| formula | case | method | Nα − Nβ at R = 1.2 Å |
|---|---|---|---|
| neutral S atom interacting with a neutral Ta atom in vacuum | lowest-energy spin-unrestricted solution found | scalar-relativistic r2SCAN | 3 |